Simulation summary

| compound | symmetry | system | theory | remark | specific surface energy [J m-2] |
|---|---|---|---|---|---|
| GeF2 | P212121 | (101) surface | r2SCAN+D4 | - | 0.19 |
| AgInGaAsS2(001) | Imm2, no. 44 | - | DFT-r2SCAN | - | 0.32 |
| Mn4BeB3(110) | Imm2, no. 44 | - | DFT-r2SCAN | - | 2.47 |
| NaAl(CN2)2(010) | Pbcn, no. 60 | - | DFT-r2SCAN | - | 0.62 |
| RaPrCuS3(131) | Cmcm, no. 63 | - | r2SCAN+rVV10 | - | 0.76 |
| TiAl5(021) | Cmmm, no. 65 | - | DFT-r2SCAN | - | 1.26 |
| ScZrN2(110) | P4/mmm, no. 123 | - | DFT-r2SCAN | - | 1.51 |
| Sr2ZnF2(103) | I4/mmm, no. 139 | - | DFT-r2SCAN | - | 0.48 |
| Tl2In2Ga2Te9(210) | P-4, no. 81 | - | DFT-r2SCAN | perhaps lowered by a distortion | 0.19 |
| LiAuSb | F-43m | (111) surface | DFT-r2SCAN | - | 0.59 |
| Ra3Sn(010) | Pnma, no. 62 | - | DFT-r2SCAN | - | 0.32 |
| Ti2NbGaH(112) | P4/mmm, no. 123 | - | DFT-PBEsol | - | 2.21 |
| MgPt2Be2(210) | P4/mbm, no. 127 | - | DFT-r2SCAN | - | 1.56 |
| Ir2B(10-11) | P63/mmc, no. 194 | - | DFT-r2SCAN | - | 2.17 |
| CoFeO3(110) | Pnma, no. 62 | - | r2SCAN+U | - | 1.94 |
| Gd2Fe3Ni7 | Cmmm | (010) surface | DFT-r2SCAN | - | 1.92 |
| CsKPdP2(350) | Cmcm, no. 63 | - | r2SCAN+rVV10 | - | 0.42 |
| Sc2SeS2(010) | Immm, no. 71 | - | DFT-r2SCAN | - | 0.45 |
| CuTcO4(112) | I-4, no. 82 | - | r2SCAN+U | - | 0.18 |
| Ba6HfO8(511) | Fm-3m, no. 225 | - | DFT-r2SCAN | - | 0.64 |
| Cs2Sn2S3(110) | I213, no. 199 | - | DFT-r2SCAN | - | 0.21 |
| Pt5P5HS5Cl2(310) | Pc, no. 7 | - | DFT-r2SCAN | - | 0.77 |
| Zn2SnSiSb4 | I-4 | (101) surface | DFT-r2SCAN | may be polar | 0.61 |
| Ni4AlSi3 | R3 | (3-1-21) surface, no spin | DFT-r2SCAN | - | 1.39 |